With r²SCAN, we obtain for Mn<sub>2</sub>Pt [#71] a modulus of rigidity (G) of 75 GPa and a modulus of elasticity in tension of 192 GPa. With r2SCAN+U, we obtain for Cs2NiFeO4 [P-1] a modulus of rigidity (G) of 25 GPa and a modulus of elasticity in tension of 65 GPa. Calculations on CaSn<sub>2</sub> [#194] with r2SCAN+rVV10 yield a modulus of rigidity (G) of 22 GPa and a modulus of elasticity in tension of 56 GPa. Calculations on Ti<sub>5</sub>B<sub>8</sub>N [#166] with r²SCAN yield a modulus of rigidity (G) of 231 GPa and a modulus of elasticity in tension of 536 GPa.